We ran PBEsol (partly with r2SCAN force constants) + T-matrix and Boltzmann transport on a $\mathrm{Ni_{i}}$ center in 4H-carborundum (polytype 4H, charge state 0, defect conc. 1E20/cm³) (remark: the same calculation in r2SCAN missed its lab check; from a small supercell, whose images affect the defect strongly) and found that its defect contribution to the mean phonon scattering rate at 2 THz is 0.60 ns⁻¹, its defect contribution to the mean phonon scattering rate at 3 THz is 5.3 ns⁻¹, its defect contribution to the mean phonon scattering rate at 4 THz is 55 ns⁻¹, its defect contribution to the mean phonon scattering rate at 6 THz is 130 ns⁻¹, its defect contribution to the mean phonon scattering rate at 8 THz is 65 ns⁻¹ and its defect contribution to the mean phonon scattering rate at 12 THz is 42 ns⁻¹.